Simulation summary

formula  case  method  remark  stable charge with the Fermi level at the VBM of Al0.25Ga0.75N [e]  stable charge with the Fermi level at the CBM of Al0.25Ga0.75N [e]
interstitial H near SiO₂-covered polar faces of Al₀.₂₅Ga₀.₇₅N  4.8 Å into Al₀.₂₅Ga₀.₇₅N from interface 2, N face (0001̄) of Al₀.₂₅Ga₀.₇₅N against SiO₂, bonded to 1 N at charge +1 and to 3 Al at charge -1  HSE06  one site in one model; shallow levels aren't counted  1  -1